First-principles data

At the PET-OMat-S (machine-learned potential) level, Ni2PAs (010) (C2/m) (8.7 Å thin film) shows a surface energy of 0.96 J/m².
At the PBE level, HgZnSe2 (11-20) (P3m1) (4.1 Å thin film) (remark: doubtful: it includes the strain energy of another functional's geometry) shows a surface energy of 0.17 J/m².
At the LDA level, fluorite-type cobalt disilicide (111) (Fm-3m) (15.3 Å thin film) (remark: doubtful: it includes the strain energy of another functional's geometry) shows a surface energy of 1.80 J/m².
According to r2SCAN, InAl2AsSb2 (010) (Cm) (6.6 Å thin film) has a surface energy of 0.63 J/m².
According to MACE-MPA-0 (machine-learned potential), CoNi3Si2 (010) (P21/m) (3.7 Å thin film) has a surface energy of 2.01 J/m².
According to PBE, orthorhombic magnesium silicon nitride (100) (Pna21) (8.0 Å thin film) has a surface energy of 1.82 J/m².
According to PBEsol, MoGe (001) (P213) (4.9 Å thin film) has a surface energy of 1.77 J/m².
At the PBEsol level, BaCo2As2 (101) (I4/mmm) (7.4 Å thin film) shows a surface energy of 1.03 J/m².
According to EAM (force field), fcc platinum (110) (12.5 Å thin film) has a surface energy of 1.75 J/m². In experiments on Pt (Fm-3m), the mean surface energy is 2.28 J/m² (solid at melting point).
At the PBE level, the (11-20) surface of CdGeN2 (P3m1) (6.6 Å film) (remark: doubtful: it includes the strain energy of another functional's geometry) shows a surface energy of 0.53 J/m².
According to r2SCAN, rock-salt silver(I) bromide (001) (8.8 Å thin film) (remark: doubtful: it includes the strain energy of another functional's geometry) has a surface energy of 0.22 J/m².
According to r²SCAN+SOC, beta-BaZn2P2 (100) (5.9 Å thin film) (remark: doubtful: it includes the strain energy of another functional's geometry) has a surface energy of 0.98 J/m².
According to LDA, ZrTiSi2 (100) (Pmn21) (3.7 Å thin film) (remark: doubtful: it includes the strain energy of another functional's geometry) has a surface energy of 2.25 J/m².
At the PBE level, WMoGe2Si2 (110) (P4mm) (7.0 Å thin film) shows a surface energy of 1.90 J/m².
At the PBE level, the (001) face of cobalt monoboride (CoB) (Pnma) (5.8 Å thin film) (remark: doubtful: it includes the strain energy of another functional's geometry) shows a surface energy of 3.07 J/m².
According to SevenNet-l3i5 (machine-learned potential), In3Ga2As5 (100) (Imm2) (6.3 Å thin film) has a surface energy of 0.47 J/m².